* titanium diselenide [C2/m, monoclinic], point defect Ta(Ti), 1 in 12: GFN1-xTB (tight binding) mean density of states in a window of roughly ±0.4 eV centred on E_F 1.718 states/eV per atom
* hexagonal Laves phase Be2Re: PBEsol mean density of states in a window of roughly ±0.4 eV centred on E_F 0.312 states/eV per atom
* Zr4CoNi [I422], neutral Co-on-Ni antisite, 24-atom cell: PBEsol mean density of states in a window of roughly ±0.4 eV centred on E_F 1.200 states/eV per atom
* CaCo2GeSi [I4mm, tetragonal], point defect As(Si), 1 in 5: r²SCAN mean density of states in a window of roughly ±0.4 eV centred on E_F 0.465 states/eV per atom
* Ir2O8RuW [Cmm2, orthorhombic]: r²SCAN+rVV10 mean density of states in a window of roughly ±0.4 eV centred on E_F 0.457 states/eV per atom
* Zn2SnAs3 [Cc], neutral Zn vacancy (site 1 of 2), 36-atom cell: SOGGA11 mean density of states in a window of roughly ±0.4 eV centred on E_F 0.246 states/eV per atom
* Co6IrTa [P4/mmm, tetragonal], neutral point defect Ta(Ir), 32-atom cell: PBEsol mean density of states in a window of roughly ±0.4 eV centred on E_F 1.299 states/eV per atom, electron spin polarization in an energy window around E_F 1.67 %, net spin magnetic moment per cell 11.45 μB, highest spin moment of any atom 0.738 μB
* AuCu5Ga2 [I4/mmm]: r²SCAN mean density of states in a window of roughly ±0.4 eV centred on E_F 0.281 states/eV per atom
* N4YZr4 [I4/m, tetragonal], point defect C(N), 1 in 16: r²SCAN mean density of states in a window of roughly ±0.4 eV centred on E_F 0.322 states/eV per atom
* C3Cu2S3 [P-1, triclinic], point defect Ru(Cu) (site 1 of 3), 1 in 8: r²SCAN mean density of states in a window of roughly ±0.4 eV centred on E_F 0.214 states/eV per atom, electron spin polarization in an energy window around E_F 8.38 %, net spin magnetic moment per cell 1.015 μB, highest spin moment of any atom 0.923 μB
* Au4In3Sb [Pmm2, orthorhombic], point defect Hg(Au) (next to 2 Au, 3 In and 4 Sb), 12.5% Hg: r²SCAN+SOC (remark: doubtful) mean density of states in a window of roughly ±0.4 eV centred on E_F 0.364 states/eV per atom
* BPt2Yb [P6222, hexagonal]: rev-vdW-DF2 mean density of states in a window of roughly ±0.4 eV centred on E_F 0.373 states/eV per atom